Simulation summary

With r²SCAN, we obtain for S in place of Si at the Σ = 5 (310) symmetric tilt grain boundary (tilt axis [001]) in fluorite NiSi2 (substitutional at a Si site 1.2 Å from the GB plane, one solute per 0.92 nm²) (remark: not checked against measurements) a segregation energy from a substitutional site in bulk NiSi2 (negative if bound) of -0.93 eV.